DFT results

With DFT-PBE, we obtain for a (11-20)-oriented surface of AlVC2 (space group P3m1, No. 156) (8.5 Å slab) a surface energy σ of 1.91 J m-2. With DFT-PBE, we obtain for ordered W0.5Mo1.5N (space group Imm2, No. 44) a volume per atom of 12.2 A^3/atom.